Crystal & Symmetry & Theory & Remark & Magnetic moment per atom [Bohr magnetons per atom] \\
\hline
Ir1 Mn1 Nd1 Si2 & No. 129 & DFT-r2SCAN & 4f moments left out & 0.0 \\
Ge6 O8 Si1 & No. 216 & DFT-r2SCAN & - & 0.0 \\
In15 Mo1 S16 Te8 & No. 8 & HSEsol & the magnetic order is undecided & 0.1 \\
Ag2 In2 S1 Se3 & No. 5 & r2SCAN+rVV10 & - & 0.0 \\